First-principles data

Q: What does HSE06+D3 give for a sheet of NiPSe3 (R-3) (1 layer) (remark: not the ground state)?
A: The largest spin moment on one atom is 1.482 μB.

Task: estimate the r²SCAN result for neutral Hf<sub>i</sub> in Hf<sub>4</sub>GaAsN<sub>2</sub> (P-6m2, No. 187) (32-atom host supercell, chemical potentials taken from the elemental phases) (remark: doubtful).
Answer: formation energy 1.64 eV

Q: What does HSE06 give for Cu<sub>Ga</sub> in GaSb (1-in-16 replacement) (remark: doubtful)?
A: The substitution energy is 1.60 eV.

Task: estimate the HSE06 result for ordered Cs<sub>0.5</sub>Rb<sub>1.5</sub>CuP (Pm, No. 6).
Answer: theoretical widest gap near the Fermi level 1.676 eV and theoretical gap between filled and empty levels 1.676 eV

Q: What does HISS give for a sheet of CeH2P2O6 (P-3m1) (1 layer)?
A: The theoretical band gap is 4.07 eV.

Q: What does r²SCAN give for SnLa<sub>2</sub>PbO<sub>6</sub> (R3, No. 146) (remark: doubtful)?
A: The hole mass (harmonic mean over directions) is 3.028 m_e.

Q: What does GAM give for neutral v<sub>Ga</sub> in Zr<sub>10</sub>Ga<sub>3</sub>Bi<sub>3</sub> (P-62m, No. 189) (periodic cell with 32 atoms)?
A: The density of states within about 0.4 eV of the Fermi level is 0.780 states/eV per atom.

Task: estimate the PBEsol result for neutral v<sub>Ag</sub> in Mg<sub>3</sub>La<sub>4</sub>Ag (P4/mmm, No. 123) (32-atom host supercell, chemical potentials taken from the elemental phases).
Answer: formation energy 1.25 eV